Compound  System  Method  Remark  Result
I atom transfer from adsorbed AlI$_2$ to the Al-terminated NiAl(100) surface, leaving AlI*  -  harmonic transition-state theory on r2SCAN+rVV10//rev-vdW-DF2  the same calculation in rev-vdW-DF2 missed its lab check on barriers; an adsorbate has partly split  log10 of the forward rate coefficient in s⁻¹ at 200 °C 11.1; log10 of the forward rate coefficient in s⁻¹ at 300 °C 11.2; log10 of the forward rate coefficient in s⁻¹ at 400 °C 11.3
CH$_3$CCC(CH$_3$)O* → CH$_3$CCCCH$_3$* + O* on Co/Si-terminated CoSi$_2$(110)  -  harmonic transition-state theory on RPBE//rev-vdW-DF2  the saddle has no imaginary mode on a rigid slab  log10 of the forward rate coefficient in s⁻¹ at 200 °C 0.9; log10 of the forward rate coefficient in s⁻¹ at 300 °C 2.8; log10 of the forward rate coefficient in s⁻¹ at 400 °C 4.2; log10 of the backward rate constant in site⁻¹ s⁻¹ at 300 °C and unit coverages -4.7; log10 γ at 300 °C, γ = reaction probability per gas-surface collision -2.2
reaction AlH$_3$(N(CH$_3$)$_3$)* → AlH$_3$* + N(CH$_3$)$_3$* on Ru(0001) carrying 9.8 preadsorbed O per nm²  surface cell area 1.02 nm²  harmonic transition-state theory on optB88-vdW//rev-vdW-DF2  the same calculation in rev-vdW-DF2 missed its lab check on clean surfaces' barriers; it may split as it lands; the barrier may be too high, as the path starts above the reactants' lowest state; may be too fast, as any rise to the separated fragments isn't counted  log10 of the forward rate coefficient in s⁻¹ at 200 °C -2.6; log10 of the forward rate coefficient in s⁻¹ at 300 °C 0.2; log10 of the forward rate coefficient in s⁻¹ at 400 °C 2.2
the reaction BH2OC(CH3)(CHC(CH3)(O))* → BHOC(CH3)(CHC(CH3)(O))* + H* on Mo(110)  -  harmonic transition-state theory on r2SCAN+rVV10//rev-vdW-DF2  the same calculation in rev-vdW-DF2 missed its lab check on barriers; a lower, chelated state may have been missed  log10 of the forward rate coefficient in s⁻¹ at 200 °C 10.7; log10 of the forward rate coefficient in s⁻¹ at 300 °C 11.3; log10 of the forward rate coefficient in s⁻¹ at 400 °C 11.8
CH$_3$CH(CH$_3$)OH* → CH$_3$CH(CH$_2$)OH* + H* step on the (111) facet of Ir precovered with 1.9 hfac per nm²  1.61 nm² cell, hfac: hexafluoroacetylacetonate  harmonic transition-state theory on RPBE//rev-vdW-DF2  may be too fast, as any rise to the separated fragments isn't counted; the reactant is unbound in this method, so this means little  log10 of the forward rate coefficient in s⁻¹ at 200 °C 5.8; log10 of the forward rate coefficient in s⁻¹ at 300 °C 7.0; log10 of the forward rate coefficient in s⁻¹ at 400 °C 7.9
reaction Rh(acac)3* + H* → Rh(acac)2* + Hacac* on Rh(211) precovered with 10.1 H per nm²  1.78 nm² cell, Hacac: acetylacetone (enol), acac: acetylacetonate  harmonic transition-state theory on RPBE//rev-vdW-DF2  the barrier may be too low, as DFT didn't follow the whole path; a lower path may have been missed; only an estimate, as no saddle converged; may be too fast, as any rise to the separated fragments isn't counted  base-10 logarithm of the per-site forward rate constant in s⁻¹ at 200 °C and unit coverages -6.1; base-10 logarithm of the per-site forward rate constant in s⁻¹ at 300 °C and unit coverages -2.7; base-10 logarithm of the per-site forward rate constant in s⁻¹ at 400 °C and unit coverages -0.3
elementary step Hf(CH$_3$O)* + * → Hf* + CH$_3$O* on HfN(100) (Hf/N termination)  -  harmonic transition-state theory on optB88-vdW//rev-vdW-DF2  the same calculation in rev-vdW-DF2 missed its lab check on barriers  log10 of the forward rate coefficient in s⁻¹ at 200 °C -1.1; log10 of the forward rate coefficient in s⁻¹ at 300 °C 1.2; log10 of the forward rate coefficient in s⁻¹ at 400 °C 2.9; log10 of the backward rate constant in site⁻¹ s⁻¹ at 300 °C and unit coverages 6.8
CH$_2$NH$_2$* → CH$_2$NH* + H* over the clean Al-terminated D023-ZrAl$_3$(110) surface  -  harmonic transition-state theory on RPBE//rev-vdW-DF2  -  log10 of the forward rate coefficient in s⁻¹ at 200 °C -2.2; log10 of the forward rate coefficient in s⁻¹ at 300 °C 0.4; log10 of the forward rate coefficient in s⁻¹ at 400 °C 2.3; log10 of the backward rate constant in site⁻¹ s⁻¹ at 300 °C and unit coverages 3.5
decomposition of surface-bound CH$_3$CCH$_2$N(CH$_3$)CH$_3$ to surface-bound N(CH$_3$)$_2$ and CH$_3$CCH$_2$ on aluminum-terminated Ni$_2$Al$_3$(10$\bar{1}$1)  -  harmonic transition-state theory on r2SCAN+rVV10//rev-vdW-DF2  the same calculation in rev-vdW-DF2 missed its lab check on barriers  log10 of the forward rate coefficient in s⁻¹ at 200 °C 7.1; log10 of the forward rate coefficient in s⁻¹ at 300 °C 8.5; log10 of the forward rate coefficient in s⁻¹ at 400 °C 9.4; log10 of the backward rate constant in site⁻¹ s⁻¹ at 300 °C and unit coverages 0.1
SiH$_3$N(C(CH$_3$)(NCH$_3$))(CH$_3$)* → Me-amd* + SiH$_3$* over NiSi(010), Ni/Si termination, axes b < a < c  Me-amd: N,N'-dimethylacetamidinate  harmonic transition-state theory on RPBE//rev-vdW-DF2  it probably has a faster way to split  log10 of the forward rate coefficient in s⁻¹ at 200 °C 6.8; log10 of the forward rate coefficient in s⁻¹ at 300 °C 7.8; log10 of the forward rate coefficient in s⁻¹ at 400 °C 8.5; log10 γ at 300 °C, γ = reaction probability per gas-surface collision -8.6
reaction Ti(C6H6)* → Ti* + C6H6* on Si/Ti-terminated C54-TiSi2(131) (axes a < b < c)  -  harmonic transition-state theory on RPBE//rev-vdW-DF2  a much lower path may exist; only an estimate, as no saddle converged  log10 of the forward rate coefficient in s⁻¹ at 200 °C -2.1; log10 of the forward rate coefficient in s⁻¹ at 300 °C 0.6; log10 of the forward rate coefficient in s⁻¹ at 400 °C 2.6; log10 of the backward rate constant in site⁻¹ s⁻¹ at 300 °C and unit coverages 11.7